| crystal | symmetry | theory | formation energy from the elements [eV per atom] |
|---|---|---|---|
| Zr2ScRu3P3 (zirconium scandium ruthenium phosphide) | Amm2, #38 | GGA-PBE | -1.14 |